Simulation summary

| Compound | System | Theory | Remark | Result |
|---|---|---|---|---|
| clean Cu(111) | reaction [C6H6N]* + SiH(NMe2)3 → NMe2* + [C6H6N]SiH(NMe2)2 (SiH(NMe2)3 = tris(dimethylamino)silane) at a full inhibitor layer of aniline (bound by aniline → C6H6N* + ½ H2; 5.4 per nm²), less one molecule per cell,, surface cell area 1.48 nm², p = 10 Pa | transition-state theory on r²SCAN+rVV10 | not checked against measurements; a lower path may exist; a surface atom is drawn up, over an unknown barrier; an inhibitor lifts off the surface, over an unknown barrier; from a constrained structure, not a true saddle; with estimated vibrations | activation energy of the reaction from the adsorbed state, from the local Arrhenius slope at 250 °C 4.42 eV; log10 of the prefactor of the reaction from the adsorbed state in s⁻¹ at 250 °C 12.1; base-10 logarithm of the unimolecular rate constant from the adsorbed state in s⁻¹ at 250 °C -30.5; log10 of the reaction probability per surface collision at 250 °C -44.6 |
| clean TiN(100) | reaction [C2H5O]* + MoF6 → F* + [C2H5O]MoF5 at a full inhibitor layer of ethanol (bound by EtOH → C2H5O* + ½ H2; 6.7 per nm²), surface cell area 1.78 nm², p = 10 Pa | transition-state theory on r²SCAN+rVV10 | not checked against measurements; each molecule is taken to wait as the bound ion; from a constrained structure, not a true saddle; its electronic state is in doubt; other bonds change too; the adsorbed precursor is ionized, so this holds only at about one per cell; the top may be a constrained point on the way into the layer; with estimated vibrations | lg(r_net / s⁻¹) per site, competing pathways excluded, T = 250 °C 1.2 |
| clean W(110) | reaction SiH3(NiPr2) → SiH2(NiPr2)* + H* (SiH3(NiPr2) = (diisopropylamino)silane) at a full inhibitor layer of aniline (bound by aniline → C6H6N* + ½ H2; 2.7 per nm²), cell footprint 1.48 nm² | r²SCAN+rVV10 | not checked against measurements; a higher saddle may lie on the way; an unconfirmed saddle | ΔE‡ relative to the separated reactants -1.68 eV; activation energy E_a referenced to the adsorbed state 0.13 eV |
| amorphous HfO2 with 6.7 F per nm² | reaction F* + HfCl4 → Cl* + HfFCl3, 1.19 nm² cell | HSE06-D3(BJ)//r²SCAN+rVV10 | r2SCAN+rVV10 missed its lab check on barriers; includes a rearrangement of the surface; one patch of a glass that a learned potential made; the saddle may be that of another motion; the slab has a lower form | activation energy E_a referenced to the adsorbed state 0.75 eV |
| amorphous SiO2 with 4.1 OH per nm² | reaction O-H* + Ru(EtCp)2 → O-Ru(EtCp)* + EtCpH (Ru(EtCp)2 = bis(ethylcyclopentadienyl)ruthenium) at a full inhibitor layer of (tert-butyl)(dimethylamino)dimethylsilane (bound by SiMe2(tBu)(NMe2) + H* → SiC6H15* + C2H7N; 2.1 per nm²), less one molecule per cell,, 1.45 nm² cell, gas at 10 Pa | transition-state theory on rev-vdW-DF2//r²SCAN+rVV10 | not checked against measurements; one patch of a glass that a learned potential made; the slab has a lower form; with estimated vibrations | Arrhenius activation energy for desorption of the gaseous product at 250 °C 0.89 eV; common logarithm of k_des in s⁻¹ for the volatile product at 250 °C 11.9 |
| clean Ru(0001) | reaction HfCp(NMe2)3 → C11H22HfN3* + H* (by C-H scission; HfCp(NMe2)3 = (cyclopentadienyl)tris(dimethylamido)hafnium) at a full inhibitor layer of benzenethiol (bound by PhSH → C6H5S* + ½ H2; 1.9 per nm²), cell footprint 1.57 nm² | r²SCAN+rVV10 | not checked against measurements; the inhibitors move aside, over an unknown barrier | ΔE‡ relative to the separated reactants 0.34 eV; activation energy E_a referenced to the adsorbed state 1.26 eV; ΔE‡ shift of the TS level by the inhibitor (inhibited − uninhibited, best site on each) 3.39 eV; ΔE_rxn (separated reactants → adsorbed products) -0.35 eV |
| dimerized Si(100)-(2×1) slab bearing one OH per dimer along one side of the row and one H per dimer along the other | reaction Si-H* + MoCl5 → Si-Cl* + MoHCl4 at a full inhibitor layer of (dimethylamino)trimethylsilane (bound by SiMe3(NMe2) + H* → SiC3H9* + C2H7N; 3.4 per nm²), less one molecule per cell,, cell footprint 1.18 nm² | optB88-vdW//r²SCAN+rVV10 | not checked against measurements; an electron may have moved between the precursor and the surface; an unconfirmed saddle | activation energy E_a referenced to the adsorbed state 1.54 eV |